We ran r2SCAN molecular dynamics on a struck Si lattice atom in Si2N2O (sinoite-type, a > b > c, 3 N + 1 O coordinated site, 200 atoms, T = 0 K, PKA direction [-1 0.3 -0.33], 23° off the closest bond, passing 0.6 Å from the O atom 1.5 Å ahead) (remark: not checked against measurements) and found that its energy stored in the relaxed damage (after a recoil of 32.6 eV) is 7.42 eV and its energy stored in the relaxed damage (after a recoil of 35.7 eV) is 8.46 eV. When a struck Al lattice atom in AlF3 (α-AlF3 (PKA with 6 bonded F), 176 atoms, 0 K, recoil ~3° off [11-20], angle to closest bond 38°, closest approach of the path 0.2 Å to the Al atom 4.8 Å ahead) is calculated with r2SCAN molecular dynamics (remark: not checked against measurements), the energy stored in the relaxed damage (after a recoil of 61.6 eV) is 11.06 eV.